Simulation summary

We ran r²SCAN on an O atom (bonded to 1 Ga and 2 Zn at 1.82 to 2.05 Å) in gallium zinc oxide (amorphous, 1 Ga per 5 Zn) (pristine, quenched model 5) (remark: such values missed their lab check; a learned potential made the glass) and found that its quadrupole coupling C_Q of ¹⁷O is 5.43 MHz and its field-gradient asymmetry η is 0.48.
When an O atom (bonded to 2 In and 1 Zn; to 2 In, 1 Ga and 1 Zn without the defect; 2.24 Å from the defect) at an O vacancy (charge +2; the missing O was bonded to 2 In and 2 Zn; nearest metals In at 1.8 Å, Zn at 2.0 Å, Zn at 2.3 Å, In at 3.0 Å and Ga at 3.3 Å) in amorphous mixed oxide of indium, gallium and zinc in the atomic proportions 2:3:1 is calculated with LAK on r2SCAN geometries (remark: such values missed their lab check; a learned potential made the glass), the quadrupole coupling C_Q of ¹⁷O is 5.21 MHz.